Computed values

MACE-MPA-0 (machine-learned potential) run on CaLa2ZrO6 (space group P21/c) (remark: without LO-TO splitting) finished: highest-frequency Γ mode without LO–TO splitting = 622 cm⁻¹
PBEsol run on Hf2Zr5N7 (space group C2/m) finished: a-axis lattice constant = 10.66 Å, b-axis length = 3.206 Å, lattice constant c = 9.615 Å, volumetric mass density = 9.259 g/cm³, mean distance to the closest neighbouring atom = 2.247 Å, lattice angle β of the conventional cell = 95.78 deg
PBE run on Y2Sc3InN6 (space group Cm), -3.6% biaxial strain in the (001) plane, other dimensions held finished: CBM effective mass = 0.24 m₀
AM05 run on CuSn5O6 (space group P4mm) (remark: doubtful) finished: DOS near EF (about ±0.4 eV) = 0.149 states/eV per atom